Computed values

* defect chalcopyrite CdGa2Te4 in I-4: r2SCAN+rVV10 lattice thermal conductivity in its best direction at 300 K by the Boltzmann equation in r2SCAN 3.84 W/(m K)
* orthorhombic BeSiO₃ in Ibam, No. 72, temperature: 300: DFT-r2SCAN lattice thermal conductivity in its best direction at 300 K by the Boltzmann equation in r2SCAN 38.20 W/(m K), mean lattice thermal conductivity with one isotope of each element at 300 K by the Boltzmann equation in r2SCAN 31.53 W/(m K), share of the heat-carrying phonons' scattering that is by four-phonon collisions at 300 K by the Boltzmann equation in r2SCAN 8.6 %, free path beyond which half of the heat is carried at 300 K by the Boltzmann equation in r2SCAN 96.5 nm, lattice thermal conductivity along a at 300 K by the Boltzmann equation in r2SCAN 38.20 W/(m K), lattice thermal conductivity along b at 300 K by the Boltzmann equation in r2SCAN 25.88 W/(m K)
* orthorhombic strontium calcium cobalt nitride (SrCa₂Co₃N₃) in Cmmm, No. 65, temperature: 300: DFT-r2SCAN (remark: without scattering by spins) lattice thermal conductivity in its best direction at 300 K by the Boltzmann equation in r2SCAN 64.46 W/(m K), mean lattice thermal conductivity with one isotope of each element at 300 K by the Boltzmann equation in r2SCAN 27.39 W/(m K), lattice thermal conductivity along a at 300 K by the Boltzmann equation in r2SCAN 6.36 W/(m K), lattice thermal conductivity along b at 300 K by the Boltzmann equation in r2SCAN 9.40 W/(m K), lattice thermal conductivity along c at 300 K by the Boltzmann equation in r2SCAN 64.46 W/(m K)
* orthorhombic rubidium titanium tantalum oxide (RbTiTaO₅) in Pnma, No. 62, temperature: 300: r2SCAN+rVV10 lattice thermal conductivity in its best direction at 300 K by the Boltzmann equation in r2SCAN 4.91 W/(m K), mean lattice thermal conductivity with one isotope of each element at 300 K by the Boltzmann equation in r2SCAN 2.89 W/(m K), share of the heat-carrying phonons' scattering that is by four-phonon collisions at 300 K by the Boltzmann equation in r2SCAN 9.0 %, free path beyond which half of the heat is carried at 300 K by the Boltzmann equation in r2SCAN 14.7 nm, lattice thermal conductivity along a at 300 K by the Boltzmann equation in r2SCAN 2.53 W/(m K), lattice thermal conductivity along b at 300 K by the Boltzmann equation in r2SCAN 4.91 W/(m K)
* LiGa6Si in R-3m, temperature: 300: r2SCAN+rVV10 lattice thermal conductivity in its best direction at 300 K by the Boltzmann equation in r2SCAN 3.52 W/(m K), mean lattice thermal conductivity with one isotope of each element at 300 K by the Boltzmann equation in r2SCAN 3.24 W/(m K), share of the heat-carrying phonons' scattering that is by four-phonon collisions at 300 K by the Boltzmann equation in r2SCAN 12.5 %, free path beyond which half of the heat is carried at 300 K by the Boltzmann equation in r2SCAN 111.7 nm, lattice thermal conductivity along a at 300 K by the Boltzmann equation in r2SCAN 3.08 W/(m K), lattice thermal conductivity along b at 300 K by the Boltzmann equation in r2SCAN 3.08 W/(m K)
* monoclinic Pb₇Bi₄Te₁₁Se₂ in C2/m, No. 12: r2SCAN+rVV10 lattice thermal conductivity in its best direction at 300 K by the Boltzmann equation in r2SCAN 0.67 W/(m K)
* trigonal zirconium tin oxide (ZrSn₂O₆) in P-31m, No. 162: DFT-r2SCAN lattice thermal conductivity in its best direction at 300 K by the Boltzmann equation in r2SCAN 17.68 W/(m K), rise in the lattice thermal conductivity in r2SCAN at 300 K with one isotope of each element 2.7 %
* rhombohedral actinium sulfide (Ac₂S₃) in R-3c, No. 167, temperature: 300: DFT-r2SCAN lattice thermal conductivity in its best direction at 300 K by the Boltzmann equation in r2SCAN 3.55 W/(m K), mean lattice thermal conductivity with one isotope of each element at 300 K by the Boltzmann equation in r2SCAN 3.41 W/(m K), share of the heat-carrying phonons' scattering that is by four-phonon collisions at 300 K by the Boltzmann equation in r2SCAN 6.0 %, free path beyond which half of the heat is carried at 300 K by the Boltzmann equation in r2SCAN 84.4 nm, lattice thermal conductivity along a at 300 K by the Boltzmann equation in r2SCAN 3.55 W/(m K), lattice thermal conductivity along b at 300 K by the Boltzmann equation in r2SCAN 3.55 W/(m K)
* rhombohedral ZnAl₄ON₄ in R3m, No. 160, temperature: 300, grain: 20: DFT-r2SCAN lattice thermal conductivity in its best direction at 300 K by the Boltzmann equation in r2SCAN 75.29 W/(m K), mean lattice thermal conductivity with one isotope of each element at 300 K by the Boltzmann equation in r2SCAN 57.92 W/(m K), share of the heat-carrying phonons' scattering that is by four-phonon collisions at 300 K by the Boltzmann equation in r2SCAN 5.0 %, free path beyond which half of the heat is carried at 300 K by the Boltzmann equation in r2SCAN 62.7 nm, lattice thermal conductivity along a at 300 K by the Boltzmann equation in r2SCAN 75.29 W/(m K), lattice thermal conductivity along b at 300 K by the Boltzmann equation in r2SCAN 75.29 W/(m K)
* cubic magnesium tungsten oxide (Mg₂W₃O₈) in P2₁3, No. 198: DFT-r2SCAN lattice thermal conductivity in its best direction at 300 K by the Boltzmann equation in r2SCAN 8.35 W/(m K)
* rhombohedral HgGa₄P₄Se in R3m, No. 160: DFT-r2SCAN lattice thermal conductivity in its best direction at 300 K by the Boltzmann equation in r2SCAN 5.92 W/(m K), mean lattice thermal conductivity with one isotope of each element at 300 K by the Boltzmann equation in r2SCAN 4.50 W/(m K), share of the heat-carrying phonons' scattering that is by four-phonon collisions at 300 K by the Boltzmann equation in r2SCAN 20.0 %, free path beyond which half of the heat is carried at 300 K by the Boltzmann equation in r2SCAN 23.6 nm, lattice thermal conductivity along a at 300 K by the Boltzmann equation in r2SCAN 5.92 W/(m K), lattice thermal conductivity along b at 300 K by the Boltzmann equation in r2SCAN 5.92 W/(m K)
* tetragonal BeB₂S₄ in I-4, No. 82, temperature: 300: DFT-r2SCAN lattice thermal conductivity in its best direction at 300 K by the Boltzmann equation in r2SCAN 67.10 W/(m K), mean lattice thermal conductivity with one isotope of each element at 300 K by the Boltzmann equation in r2SCAN 58.67 W/(m K), share of the heat-carrying phonons' scattering that is by four-phonon collisions at 300 K by the Boltzmann equation in r2SCAN 2.1 %, free path beyond which half of the heat is carried at 300 K by the Boltzmann equation in r2SCAN 151.3 nm, lattice thermal conductivity along a at 300 K by the Boltzmann equation in r2SCAN 50.70 W/(m K), lattice thermal conductivity along b at 300 K by the Boltzmann equation in r2SCAN 50.70 W/(m K)
* rhombohedral Gd₃O₃N in R3m, No. 160, temperature: 300: DFT-r2SCAN (remark: without scattering by spins) lattice thermal conductivity in its best direction at 300 K by the Boltzmann equation in r2SCAN 5.71 W/(m K), mean lattice thermal conductivity with one isotope of each element at 300 K by the Boltzmann equation in r2SCAN 5.17 W/(m K), lattice thermal conductivity along a at 300 K by the Boltzmann equation in r2SCAN 5.71 W/(m K), lattice thermal conductivity along b at 300 K by the Boltzmann equation in r2SCAN 5.71 W/(m K), lattice thermal conductivity along c at 300 K by the Boltzmann equation in r2SCAN 4.02 W/(m K)
* Ti3O3N2 in Cmcm: DFT-r2SCAN lattice thermal conductivity in its best direction at 300 K by the Boltzmann equation in r2SCAN 10.78 W/(m K), ratio of the lattice thermal conductivity to the linear expansion at 300 K in r2SCAN 1.59 MW/m
* ZrSnO4 in Pmn21, temperature: 300, grain: 20: DFT-r2SCAN lattice thermal conductivity in its best direction at 300 K by the Boltzmann equation in r2SCAN 29.16 W/(m K), mean lattice thermal conductivity with one isotope of each element at 300 K by the Boltzmann equation in r2SCAN 23.45 W/(m K), share of the heat-carrying phonons' scattering that is by four-phonon collisions at 300 K by the Boltzmann equation in r2SCAN 4.0 %, free path beyond which half of the heat is carried at 300 K by the Boltzmann equation in r2SCAN 56.0 nm, lattice thermal conductivity along a at 300 K by the Boltzmann equation in r2SCAN 29.16 W/(m K), lattice thermal conductivity along b at 300 K by the Boltzmann equation in r2SCAN 18.88 W/(m K)
* AgInTeSe in I212121, temperature: 300: DFT-r2SCAN lattice thermal conductivity in its best direction at 300 K by the Boltzmann equation in r2SCAN 0.95 W/(m K), mean lattice thermal conductivity with one isotope of each element at 300 K by the Boltzmann equation in r2SCAN 0.94 W/(m K), share of the heat-carrying phonons' scattering that is by four-phonon collisions at 300 K by the Boltzmann equation in r2SCAN 30.7 %, free path beyond which half of the heat is carried at 300 K by the Boltzmann equation in r2SCAN 37.2 nm, lattice thermal conductivity along a at 300 K by the Boltzmann equation in r2SCAN 0.95 W/(m K), lattice thermal conductivity along b at 300 K by the Boltzmann equation in r2SCAN 0.92 W/(m K)